Simulation summary

HfTa2W2C5 in Imm2 / DFT (PBEsol) / volume 10.9 Å³ per atom
GeSiO4 in Cmmm, -1% biaxial strain in the (100) plane / DFT (PBEsol) / longest distance from Si to its first shell of neighbours 1.803 Å / strain normal to the (100) plane 0.373 %
B2 N1 P1 in P-6m2 / r²SCAN+rVV10 / lowest optical phonon at the zone centre (negative if imaginary) -200.7 cm⁻¹
perovskite CsCdF3, strained +2.4% in shear between [001] and [110] / DFT (PBEsol) / mean electronic relative permittivity 2.644 / long-wavelength refractive index (mean over directions) 1.626